DFT results

- P at the Se site of a free-standing 2H-phase Janus WSSe monolayer: HSE06 most stable charge with Fermi level in mid gap -1 e, highest stable charge 0.00 e, lowest stable charge -1 e
- Co_Mo–V_S complex in free-standing monolayer 2H-MoS₂: rev-vdW-DF2 most stable charge with Fermi level in mid gap 0.00 e
- Hf_S defect in a free-standing 2H-WS₂ monolayer: r²SCAN+rVV10 most stable charge with Fermi level in mid gap 0.00 e
- OH on N's site in free-standing monolayer h-BN: r²SCAN+rVV10 most stable charge with Fermi level in mid gap 0.00 e
- SH substituting for Se in freestanding single-layer InSe: r²SCAN+rVV10 most stable charge with Fermi level in mid gap 1 e
- tin atom replacing silicon in a free-standing MoSi₂N₄ monolayer: rev-vdW-DF2 most stable charge with Fermi level in mid gap -1 e
- an adatom of O on free-standing monolayer 1T-SnS2: dielectric-dependent range-separated hybrid r²SCAN most stable charge with Fermi level in mid gap 0.00 e, highest stable charge 2 e, lowest stable charge 0.00 e
- O_i (intralayer) in free-standing monolayer 2H-WSe₂: rev-vdW-DF2 most stable charge with Fermi level in mid gap 0.00 e
- antimony atom replacing gallium in a free-standing GaS monolayer: HSE06 most stable charge with Fermi level in mid gap 0.00 e, highest stable charge 2 e, lowest stable charge -1 e
- Te on Se's site in free-standing monolayer PdSe2 (pentagonal): rev-vdW-DF2 most stable charge with Fermi level in mid gap 0.00 e
- same-plane nearest-neighbor selenium vacancy pair in an isolated 2H-MoSe₂ monolayer: HSE06 most stable charge with Fermi level in mid gap 0.00 e, highest stable charge 0.00 e, lowest stable charge -1 e
- free-standing 2H-MoTe₂ monolayer with an adsorbed Te atom: rev-vdW-DF2 most stable charge with Fermi level in mid gap 0.00 e
- an adatom of O on free-standing monolayer GeS (puckered): dielectric-dependent range-separated hybrid r²SCAN (remark: a charge is only barely stable) most stable charge with Fermi level in mid gap 0.00 e, highest stable charge 2 e, lowest stable charge -2 e
- Al adsorbed on free-standing monolayer 1T-HfS₂: HSE06 (remark: a further charge may be stable) most stable charge with Fermi level in mid gap 1 e, highest stable charge 2 e, lowest stable charge 0.00 e
- free-standing 1T-SnSe₂ monolayer with C at the Se site: dielectric-dependent range-separated hybrid r²SCAN most stable charge with Fermi level in mid gap 1 e, highest stable charge 2 e, lowest stable charge -1 e
- O_P substitutional impurity in free-standing 2D black phosphorus (phosphorene): rev-vdW-DF2 most stable charge with Fermi level in mid gap 0.00 e